Calculated properties

cubic intermetallic ScGa [Pm-3m] | r2SCAN meta-GGA | plasma energy ħω_p: 3.82 eV | root-mean-square Fermi velocity: 5.10 ×10⁵ m/s | resistivity–mean free path product (ρλ): 19.9 ×10⁻¹⁶ Ω m²